Simulation summary

Task: estimate the r2SCAN+rVV10 result for the reaction O-H* + HfCp2Cl2 → O-Hf(C5H5)Cl2* + CpH (HfCp2Cl2 = dichlorobis(cyclopentadienyl)hafnium) at a full inhibitor layer of bis(dimethylamino)dimethylsilane (bound by SiMe2(NMe2)2 + H* → SiC4H12N* + C2H7N; 2.1 per nm²), less one molecule per cell, on amorphous SiO₂ film surface with an areal OH density of 4.1/nm² (1.45 nm² supercell) (remark: not checked against measurements; one patch of a glass that a learned potential made; the reference layer relaxed to a lower form; the slab has a lower form).
Answer: transition-state energy (relative to the separated reactants) 0.65 eV, activation barrier (from the adsorbed state) 1.51 eV, shift of the transition-state energy by the inhibitor (inhibited less uninhibited surface, each at its best site) 0.57 eV, reaction energy (from the separated reactants to the adsorbed products) -0.77 eV and reaction energy (from the separated reactants to the separated products) -0.34 eV

Q: What does r2SCAN+rVV10 give for the reaction Ru(EtCp)2 → Ru(EtCp)* + EtCp* (Ru(EtCp)2 = bis(ethylcyclopentadienyl)ruthenium) at a full inhibitor layer of pyridine (bound by pyridine → C5H4N* + ½ H2; 4.7 per nm²), less one molecule per cell, on clean (110) facet of W (1.48 nm² supercell) (remark: not checked against measurements; a spectator ligand has slipped on or left its metal; from a constrained structure, not a true saddle; the inhibitors move aside, over an unknown barrier; the true top may be higher)?
A: The transition-state energy (relative to the separated reactants) is 1.44 eV, the activation barrier (from the adsorbed state) is 2.75 eV and the shift of the transition-state energy by the inhibitor (inhibited less uninhibited surface, each at its best site) is 4.86 eV.